tellurium-doped GaAlAs₂ (P-4m2) with [Te_As] = 1.4×10²¹ cm⁻³ (6.25% of that sublattice), ordered alloy, periodic array of neutral dopants, at the undoped r2SCAN lattice, no spin-orbit coupling by TASK on r²SCAN geometries (remark: not checked against measurements) => cell volume times rms matrix element of the dopant potential between conduction states separated by 1.11 Å⁻¹ and lying 0.00 eV from the band edge 15 eV Å³
InGaZnO4 (R3m) with Ge on 4% of the Ga sites (4.9×10²⁰ cm⁻³), crystal with Ga and Zn in separate layers, periodic array of neutral dopants, at the undoped r2SCAN lattice, no spin-orbit coupling by DFT-r2SCAN (remark: not checked against measurements) => cell volume times rms matrix element of the dopant potential between conduction states separated by 0.50 Å⁻¹ and lying 0.80 eV from the band edge 97 eV Å³
InGaZnO4 (R3m) with P on 11.1% of the Ga sites (1.4×10²¹ cm⁻³), crystal with Ga and Zn in separate layers, periodic array of neutral dopants, at the undoped r2SCAN lattice, site symmetry m, no spin-orbit coupling by DFT-r2SCAN (remark: not checked against measurements; another form is close in energy, and other methods may prefer it) => cell volume times rms matrix element of the dopant potential between conduction states separated by 0.73 Å⁻¹ and lying 1.51 eV from the band edge 7 eV Å³
heavily Sb-doped diamond (Fd-3m, doping concentration 5.5 × 10²¹ cm⁻³, 3.12% of C lattice sites), periodic array of neutral dopants, at the undoped r2SCAN lattice, no spin-orbit coupling by HSE06 on r²SCAN geometries (remark: not checked against measurements) => cell volume times rms matrix element of the dopant potential between conduction states separated by 1.25 Å⁻¹ and lying 0.34 eV from the band edge 20 eV Å³
wz-CdSe (P6_3mc) with I substituting on 6.25% of the Se sites, 1.1×10²¹ cm⁻³, periodic array of neutral dopants, at the undoped r2SCAN+rVV10 lattice, no spin-orbit coupling by TASK on r²SCAN geometries (remark: not checked against measurements) => cell volume times rms matrix element of the dopant potential between conduction states separated by 0.45 Å⁻¹ and lying 0.98 eV from the band edge 36 eV Å³
BP (F-43m) at 3.12% C occupancy of the B site (1.3×10²¹ C atoms per cm³), periodic array of neutral dopants, at the undoped r2SCAN lattice, no spin-orbit coupling by DFT-r2SCAN (remark: not checked against measurements) => cell volume times rms matrix element of the dopant potential between conduction states separated by 0.69 Å⁻¹ and lying 0.04 eV from the band edge 47 eV Å³
Si₃Ge (P-4m2) with a substitutional Bi concentration of 3.8×10²⁰/cm³ (3.12% of Ge lattice sites), ordered alloy, periodic array of neutral dopants, at the undoped r2SCAN lattice, no spin-orbit coupling by LAK on r²SCAN geometries (remark: not checked against measurements) => cell volume times rms matrix element of the dopant potential between conduction states separated by 0.57 Å⁻¹ and lying 0.21 eV from the band edge 65 eV Å³
2H-WSe2 (P63/mmc) with F on 2.08% of the Se sites (6.7×10²⁰ cm⁻³), bulk layered crystal, periodic array of neutral dopants, at the undoped r2SCAN+rVV10 lattice, site symmetry m, no spin-orbit coupling by LAK on r²SCAN+rVV10 geometries (remark: not checked against measurements; another form is close in energy, and other methods may prefer it) => cell volume times rms matrix element of the dopant potential between conduction states separated by 0.64 Å⁻¹ and lying 0.01 eV from the band edge 33 eV Å³
InGaZnO4 (R3m) with B on 6.25% of the In sites (7.7×10²⁰ cm⁻³), crystal with Ga and Zn in separate layers, periodic array of neutral dopants, at the undoped r2SCAN lattice, site symmetry 3m, no spin-orbit coupling by LAK on r²SCAN geometries (remark: not checked against measurements; another form is close in energy, and other methods may prefer it) => cell volume times rms matrix element of the dopant potential between conduction states separated by 0.60 Å⁻¹ and lying 1.09 eV from the band edge 66 eV Å³
GaAs (F-43m) at 6.25% Sb occupancy of the As site (1.4×10²¹ Sb atoms per cm³), periodic array of neutral dopants, at the undoped r2SCAN lattice, no spin-orbit coupling by HSE06 on r²SCAN geometries (remark: not checked against measurements) => cell volume times rms matrix element of the dopant potential between conduction states separated by 1.11 Å⁻¹ and lying 0.41 eV from the band edge 45 eV Å³